crystal & space group & system & method & remark & result \\
\hline
Be2Ti & Fd-3m & at 9 GPa & PBEsol & - & average DOS within approximately ±0.2 eV of the Fermi level 0.524 states/eV per atom; spin polarization ratio near the Fermi energy -0.68 %; largest local spin magnetic moment μ$_{spin}$ 0.779 Bohr magnetons \\
RuNi$_{3}$ & Pmmn & +3.38% shear deformation between [001] and [100] & LDA (VWN) & - & average DOS within approximately ±0.2 eV of the Fermi level 1.789 states/eV per atom \\
HfTaC$_{2}$ & P4/mmm & - & r2SCAN & - & average DOS within approximately ±0.2 eV of the Fermi level 0.251 states/eV per atom \\
Sn$_{2}$GePb & P3m1 & uniaxial strain ε = -1% along [0001] & SCAN & - & average DOS within approximately ±0.2 eV of the Fermi level 0.175 states/eV per atom; avg. Fermi velocity v$_{F}$ 3.983 10⁵ m/s; stress along the uniaxial loading direction (positive for tension) -0.750 GPa \\
AuAg & Pm-3m & - & LAK & - & average DOS within approximately ±0.2 eV of the Fermi level 0.249 states/eV per atom \\
CuSnO$_{2}$ & P4mm & uniaxial strain ε = +3% along [100] & PBE & - & average DOS within approximately ±0.2 eV of the Fermi level 0.461 states/eV per atom; avg. Fermi velocity v$_{F}$ 3.275 10⁵ m/s \\
GaAl$_{2}$ & P-3m1 & under biaxial strain of -1.2% in the (0001) plane & r2SCAN & - & average DOS within approximately ±0.2 eV of the Fermi level 0.358 states/eV per atom; avg. Fermi velocity v$_{F}$ 14.02 10⁵ m/s; strain-induced change in total energy 3.304 meV atom⁻¹ \\
MoMg & Pm-3m & - & PBE & - & average DOS within approximately ±0.2 eV of the Fermi level 1.585 states/eV per atom; avg. Fermi velocity v$_{F}$ 3.672 10⁵ m/s \\
TaTiSiGe & Pm & - & r²SCAN+rVV10 & - & average DOS within approximately ±0.2 eV of the Fermi level 0.486 states/eV per atom \\
AuSn3 & I4/mmm & on the lattice of AuIn3 & PBEsol & - & average DOS within approximately ±0.2 eV of the Fermi level 0.427 states/eV per atom; avg. Fermi velocity v$_{F}$ 11.48 10⁵ m/s \\
La2RuAlO6 & I4/m & +0.75% biaxial strain in the (001) plane & PBEsol & - & average DOS within approximately ±0.2 eV of the Fermi level 0.427 states/eV per atom; spin polarization ratio near the Fermi energy -82.75 %; largest local spin magnetic moment μ$_{spin}$ 0.705 Bohr magnetons; strain-induced change in total energy 1.368 meV atom⁻¹; average in-plane stress (σ$_{xx}$ + σ$_{yy}$)/2 (tensile > 0) 2.470 GPa \\
Co$_{3}$NiGe$_{4}$ & R3 & under biaxial strain of +0.8% in the (0001) plane & LDA & doubtful: the k-mesh, or the interpolation on it, may be too coarse & average DOS within approximately ±0.2 eV of the Fermi level 0.425 states/eV per atom \\